Simulation summary

interstitial Cu in amorphous Y2Si2O7, q = +2 e, Fermi level in mid-gap, arithmetic mean over the global-minimum sites of the cells by DD-PBE0 on r2SCAN geometries (remark: not checked against measurements; a learned potential made the glass; the glass settled further in some cells) -> dissolution energy with respect to a free Cu atom -1.99 eV
amorphous Si3N4 with 4.3 NH2 and 4.3 NH per nm², carrying the product of N-H* + Ru(C6H6)(chd) → N-Ru(C6H6)(chd·H)*, reaction Ru(C6H6)(chd·H)* + H2 → RuH(C6H6)* + chd·H2, A = 1.16 nm², P = 10 Pa by transition-state theory on r2SCAN+rVV10 (remark: not checked against measurements; a lower path may exist; a spin crossing wasn't calculated; its edge-sharing tetrahedra may be unusually reactive; one patch of a glass that a learned potential made; other bonds change too; the precursor's own reaction is doubtful; the product can fall back, so it assumes a further step that takes 1 s; the slab has a lower form; with estimated vibrations) -> log10 of the site-normalised net rate (s⁻¹) at 150 °C, parallel reactions not considered -5.0, log10 of the site-normalised net rate (s⁻¹) at 250 °C, parallel reactions not considered -6.1, log10 of the site-normalised net rate (s⁻¹) at 350 °C, parallel reactions not considered -5.3, log10 of the site-normalised net rate (s⁻¹) at 450 °C, parallel reactions not considered -3.5
CH3C(CH3)O(ads) → CH3C(CH2)O(ads) + H(ads) on TiN(100) with mixed N/Ti termination by harmonic transition-state theory on r2SCAN+rVV10//rev-vdW-DF2 (remark: the same calculation in rev-vdW-DF2 missed its lab check on barriers) -> log₁₀ of the forward rate constant kf (s⁻¹) at 200 °C 2.7, log₁₀ of the forward rate constant kf (s⁻¹) at 300 °C 4.6, log₁₀ of the forward rate constant kf (s⁻¹) at 400 °C 6.0, base-10 logarithm of the per-site reverse rate constant in s⁻¹ at 300 °C and unit coverages 3.0, log10 of the reactive sticking probability at 300 °C -2.6
zinc-blende GeSi (F-43m), Re on Si's site, ordered model, charge -1 by r²SCAN -> direction-independent on-site spring constant k of rhenium 21.3 eV/Å²